triclinic Cu<sub>11</sub>NiLa (P-1), neutral copper vacancy (next to 8 Cu and 2 Ni), 26 atoms/cell / HSE06 / density of states within about 0.4 eV of the Fermi level: 0.281 states/eV per atom
hcp Ru, substitutional lithium dopant, substitution level 1/36 / PBEsol / density of states within about 0.4 eV of the Fermi level: 0.818 states/eV per atom